Computed values

## Cs2SrZn2Se4(010) surface in C2/m, #12, film thickness 8.5 Å
HSE results
conduction band minimum below the vacuum level: 2.39 eV

## InGa3AsSb3(11-20) surface in R3m, #160, film thickness 6.5 Å
HISS results
remark: doubtful: this k-mesh is coarse for a metal
conduction band minimum below the vacuum level: 4.47 eV

## Mg3SnSe4 in I-42m, (100) surface, 12.3 Å film
HSEsol results
conduction band minimum below the vacuum level: 5.14 eV

## GdZnAsO(100) surface in P4/nmm, #129, film thickness 5.9 Å
GGA-PBEsol results
conduction band minimum below the vacuum level: 3.32 eV

## ceria (ceric oxide), (311) surface plane, film thickness 9.8 Å
HSE results
conduction band minimum below the vacuum level: 2.51 eV
measured: CeO2 (Fm-3m): electron affinity = 4 eV (from conduction band minimum versus vacuum)

## CsSnSb(11-20) surface in P63mc, #186, film thickness 9.0 Å
r²SCAN results
conduction band minimum below the vacuum level: 2.79 eV

## Mg2CdZn2Se5(11-20) surface in R3m, #160, film thickness 6.2 Å
HLE16 results
conduction band minimum below the vacuum level: 4.11 eV

## ordered Ga0.4Al0.6N(100) surface in C2/m, #12, film thickness 9.8 Å
TASK results
conduction band minimum below the vacuum level: 1.30 eV

## D4-ordered silver antimony ditelluride(110) surface, film thickness 6.0 Å
GGA-PBEsol results
conduction band minimum below the vacuum level: 4.00 eV

## Ba2Se3(001) surface in P-1, #2, film thickness 6.5 Å
r²SCAN results
conduction band minimum below the vacuum level: 2.13 eV

## BaNiF6 in R-3m, (11-20) surface, 7.3 Å film
GGA-PBEsol results
conduction band minimum below the vacuum level: 7.02 eV

## Cs4TeHI(100) surface in I4mm, #107, film thickness 14.1 Å
HSE results
conduction band minimum below the vacuum level: 1.40 eV

## K2NaNbO4(100) surface in I-4, #82, film thickness 11.4 Å
HSE12s results
conduction band minimum below the vacuum level: 1.30 eV

## Ge2SeTe in Pmc21, sheet, 2 layers
rev-vdW-DF2 results
remark: doubtful
conduction band minimum below the vacuum level: 3.86 eV

## HfPt2S6 in R-3, #148, two-dimensional (2D) nanosheet, 2-layer stack
vdW-DF3-opt1 results
conduction band minimum below the vacuum level: 4.90 eV

## KAgF6(11-20) surface in R-3m, #166, film thickness 3.8 Å
mBEEF results
conduction band minimum below the vacuum level: 7.89 eV

## Ag2WSe4 in I-42m, #121, two-dimensional (2D) nanosheet, number of layers: 1
LDA results
conduction band minimum below the vacuum level: 4.22 eV

## InSnBr3(0001) surface in R-3, #148, film thickness 14.2 Å
r²SCAN results
conduction band minimum below the vacuum level: 2.69 eV

## Hf2Ti2SnS10, Te substituting for S (next to 1 Sn and 2 Ti) in a sheet, 1 in 30
GGA-PBEsol results
conduction band minimum below the vacuum level: 5.61 eV

## MgHgI2 in R-3m, (11-20) surface, 12.3 Å film
AM05 results
conduction band minimum below the vacuum level: 2.53 eV

## Pd2TeSe2S(100) surface in P21, #4, film thickness 6.1 Å
HSE results
remark: doubtful: this k-mesh is coarse for a metal
conduction band minimum below the vacuum level: 4.03 eV

## B5N4P(100) surface in I-4, #82, film thickness 9.0 Å
GGA-PBEsol results
conduction band minimum below the vacuum level: 3.84 eV

## SnHfSe3 in P21/m, #11, two-dimensional (2D) nanosheet, 2-layer stack
LDA results
conduction band minimum below the vacuum level: 5.08 eV

## MgLaNO in Pca21, (100) surface, 11.4 Å film
GGA-PBEsol results
conduction band minimum below the vacuum level: 1.99 eV

## BaPdO3(100) surface in C2/m, #12, film thickness 4.9 Å
HSE results
conduction band minimum below the vacuum level: 1.65 eV

## KScTi2O6 in C2/c, (001) surface, 11.7 Å film
HSE results
conduction band minimum below the vacuum level: 1.90 eV

## CaTiF6 in C2/m, (100) surface, 4.1 Å film
HSE results
conduction band minimum below the vacuum level: 3.70 eV

## Al2BP2As(100) surface in I-4m2, #119, film thickness 9.1 Å
r²SCAN results
conduction band minimum below the vacuum level: 5.03 eV

## KGeO6I in P312, (11-20) surface, 10.1 Å film
r²SCAN results
conduction band minimum below the vacuum level: 5.45 eV

## wolframite-type indium orthoniobate(010) surface, film thickness 11.6 Å
HSE results
conduction band minimum below the vacuum level: 3.16 eV

## Ga5N2P2Sb in R3m, (11-20) surface, 7.3 Å film
HSE results
remark: doubtful: this k-mesh is coarse for a metal
conduction band minimum below the vacuum level: 4.13 eV

## anhydrous magnesium sulfate (MgSO4) in I41/amd, #141, (110) surface plane, film thickness 9.3 Å
HISS results
conduction band minimum below the vacuum level: 1.85 eV